DFT results

crystal, symmetry, theory, computed smallest direct gap [eV]
ZnSnO2, P4mm, PBEsol, 1.853